| Formula | Space group | Method | Result |
|---|---|---|---|
| CrNi3Pt12 | P4/mmm | r2SCAN | Cr spin moment magnitude (with SOC) 3.12 μB; Ni spin moment magnitude (with SOC) 1.03 μB |
| RhFe3Ta2 | P63/mmc, No. 194 | r2SCAN | Fe spin moment magnitude (with SOC) 2.59 μB |
| NpTl2O2F4 | C2/m, No. 12 | r2SCAN | Np spin moment magnitude (with SOC) 0.75 μB; total spin moment (SOC included) 0.94 μB per formula unit |
| Ra2CoF6 | I4/mmm | r2SCAN+U | Co spin moment magnitude (with SOC) 2.59 μB |
| AmCs2Cl8 | C2/m, No. 12 | r2SCAN+rVV10 | Am spin moment magnitude (with SOC) 4.86 μB |
| NpLa3O4Cl4 | P4mm, No. 99 | r2SCAN+U | Np spin moment magnitude (with SOC) 3.29 μB; total spin moment (SOC included) 3.88 μB per formula unit |
| RbFeIrAs2 | I-4m2 | r2SCAN | Fe spin moment magnitude (with SOC) 2.63 μB |
| Ta3Ti3B4 | Amm2, No. 38 | r2SCAN | Ti spin moment magnitude (with SOC) 0.15 μB; total spin moment (SOC included) 0.86 μB per formula unit |
| Am5NaSe8 | I-4, No. 82 | r2SCAN+rVV10 | Am spin moment magnitude (with SOC) 5.83 μB; Se spin moment magnitude (with SOC) 0.18 μB; total spin moment (SOC included) 29.28 μB per formula unit |
| PuAcBaO6 | P-31c, No. 163 | r2SCAN | Pu spin moment magnitude (with SOC) 1.07 μB; total spin moment (SOC included) 0.95 μB per formula unit |
| PtAgCl2F4 | C2/m, No. 12 | r2SCAN | Ag spin moment magnitude (with SOC) 0.32 μB; total spin moment (SOC included) 0.87 μB per formula unit |
| PuKSe2 | R-3m, No. 166 | r2SCAN+rVV10 | Pu spin moment magnitude (with SOC) 4.66 μB; total spin moment (SOC included) 4.85 μB per formula unit |
| CrSc2Tl3Se6 | C2/m, No. 12 | r2SCAN+rVV10 | Cr spin moment magnitude (with SOC) 2.94 μB |
| IrK2Rb2O4 | C2/m, No. 12 | r2SCAN | Ir spin moment magnitude (with SOC) 1.12 μB; O spin moment magnitude (with SOC) 0.27 μB |
| Hg2CuTlF8 | P-1, No. 2 | r2SCAN+U | Cu spin moment magnitude (with SOC) 0.78 μB |
| LiCmSiO4 | P21/c, No. 14 | r2SCAN | abs(m_s) on Cm (SOC) 6.23 μB |